DFT results

Crystal  Symmetry  Case  Theory  Remark  Site spin magnetisation (Voronoi-cell integration) [electrons]
monoclinic hafnium oxide  -  W_Hf-Sc_Hf associate, charge 0, spin 1/2, about C1 symmetry, nucleus: W with 7 O at 1.90 to 2.22 Å, part of the defect and with the most spin  DD-PBE0 on HSE06 geometries  -  0.756
Si (silicon)  -  Zn_Si-S_Si associate, charge +1, spin 1/2, about Cs symmetry, nucleus: Si with 3 Si at 2.33 to 2.35 Å and 1 Zn at 2.34 Å, 3.97 Å from the atom with the most spin  PBEsol on HSE06 geometries  probably depends on the cell's size  0.009
4H-silicon carbide  #186  S_C-N_C associate, 4H polytype, charge 0, spin 1/2, on the hexagonal site of C and the quasi-cubic site of C, about Cs symmetry, nucleus: C with 4 Si at 1.84 to 1.89 Å, 1.84 Å from the atom with the most spin  PBEsol on HSE06 geometries  probably depends on the cell's size  0.029
A-lanthanum oxide  -  Y_La-Y_La associate, charge -1, spin 1/2, about C1 symmetry, nucleus: La with 7 O at 2.34 to 2.93 Å, 3.79 Å from the atom with the most spin  r2SCAN on HSE06 geometries  the defect's images may have set the spin's place  0.087